Computed values

MgO in Fm-3m, Sc on Mg's site next to Sc on Mg's site, charge 0, spin 1, about D2h symmetry, nucleus: Mg with 6 O at 2.08 to 2.15 Å, 2.95 Å from the atom with the most spin, mean of 4 alike; r²SCAN on HSE06 geometries (remark: the isotropic part lacks core polarization); isotropic hyperfine constant a(²⁵Mg): 0.01 MHz; axial component b of the ²⁵Mg hyperfine tensor (A_∥ = A_iso + 2b): -0.23 MHz